Q: What does HSE06 give for monoclinic ordered TaSi₀.₅Ge₁.₅ (Cm) (fixed Mo₂SiGe₃ cell)?
A: The N(E) within ~0.2 eV of EF is 0.214 states/eV per atom.

Q: What does r2SCAN+rVV10 give for orthorhombic RuNiGaAl (Pmmm)?
A: The N(E) within ~0.2 eV of EF is 0.264 states/eV per atom and the ⟨vF⟩ is 5.701 10⁵ m/s.

Task: estimate the r2SCAN result for orthorhombic CaAgGa₂Si (Imm2).
Answer: N(E) within ~0.2 eV of EF 0.201 states/eV per atom, isotropically averaged Drude plasma energy 4.758 eV and orientationally averaged ρλ figure of merit 20.26 10⁻¹⁶ Ω m²

Task: estimate the optB88-vdW result for orthorhombic ordered Nb₀.₅Ta₀.₅Mo₂ (Cmm2).
Answer: N(E) within ~0.2 eV of EF 0.565 states/eV per atom

Task: estimate the PBEsol result for tetragonal LuP₂O₄Cl (P4/mmm).
Answer: N(E) within ~0.2 eV of EF 0.056 states/eV per atom

Task: estimate the LDA result for β-diniobium nitride (P3̄1m).
Answer: N(E) within ~0.2 eV of EF 0.391 states/eV per atom

Q: What does r2SCAN give for rhombohedral ordered PbSi₀.₂₅Ge₀.₇₅ (R3m)?
A: The N(E) within ~0.2 eV of EF is 0.374 states/eV per atom.

Q: What does r2SCAN+D4 give for tetragonal SrLiZn (P4/nmm)?
A: The N(E) within ~0.2 eV of EF is 0.774 states/eV per atom.